{"compound": "rhombohedral SrPb2Br6", "space_group": "#166", "method": "DFT-r2SCAN", "computed smallest valence-to-conduction band gap at the same k-point [eV]": 3.043}